Computed values

Calculations on an O atom (neighbours Ga at 1.94 Å (which has 5 O), In at 2.16 Å (5 O), In at 2.16 Å (6 O), Ga at 2.31 Å (5 O)) in InGaZnO4 (amorphous, quench rate = 3 K/ps) (quenched sample no. 1, free of defects, convolved with a 1 eV broadening function, energies calibrated on the observed peak of ZnO) with r2SCAN with a full core hole (remark: such values missed their lab check; a learned potential made the glass) yield an onset of the O K-edge absorption (where the cross-section reaches 0.25 Mb) of 531.87 eV, a centroid of the O K-edge absorption (over 528 to 548 eV) of 538.68 eV, a peak energy of the O K-edge absorption (1st of 3 peaks) of 534.4 eV, a peak energy of the O K-edge absorption (2nd of 3 peaks) of 539.1 eV and a peak energy of the O K-edge absorption (3rd of 3 peaks) of 546.1 eV.